When gold incorporated on the silicon sublattice (Au_Si) in 3C-carborundum (space group F4̄3m) (3C polytype, charge +1, spin 1, about C1 symmetry, nucleus: C with 4 Si at 1.88 to 1.89 Å, 6.38 Å from the atom with the most spin) is calculated with r2SCAN on HSE06 geometries (remark: the ground state is unsure; in a test radical the isotropic part was over 25% off the all-electron value), the ¹³C Fermi contact term a is 7.38 MHz and the axial component b of the carbon-13 hyperfine tensor (A∥ = a + 2b) is 1.74 MHz.

We ran PBEsol on HSE06 geometries on a substitutional nickel atom (Ni_C) in cubic diamond (carbon) (charge -1, spin 3/2, about Td symmetry, nucleus: C with 3 C at 1.50 Å and 1 Ni at 1.77 Å, 1.77 Å from the atom with the most spin, mean of 4 alike) and found that its ¹³C Fermi contact term a is 8.98 MHz, its axial component b of the carbon-13 hyperfine tensor (A∥ = a + 2b) is 10.5 MHz and its ∫(ρ↑ − ρ↓) dV over the atom's Voronoi cell is 0.256 electrons.